Simulation summary

Formula & Space group & System & expt. & Functional & Result \\
\hline
monoclinic zirconium molybdenum tungsten oxide (ZrMoWO$_{8}$) & Cm & +1.5% uniaxial strain along [010] & - & GW (G0W0 from HSE06) & calculated minimum direct band gap 5.066 eV \\
YTaO4 & P21 & - & YTaO4 (phase not stated): optical gap = 5.0 eV (luminescence excitation spectrum) & HSE06@PBE & calculated bandgap energy 5.03 eV \\
hexagonal zirconium thallium cadmium carbide (Zr$_{4}$TlCdC$_{2}$) & P-6m2 & - & - & r2SCAN & formation enthalpy -0.73 eV/atom \\
SnPtS3Te & P3m1 & +0.8% uniaxial strain along [11-20] & - & r²SCAN+rVV10 & D(E) averaged from about 0.2 eV below to about 0.2 eV above E$_{F}$ 0.222 states/eV per atom; strain energy 0.352 meV/atom; uniaxial stress σ (positive in tension) 0.803 GPa \\